DFT results

compound; symmetry; method; distance to the next valence band [eV]
Rb2LiGeBr5; Cmc21; r²SCAN+rVV10; 0.05
LiC2O2; C2/m; r²SCAN; 0.56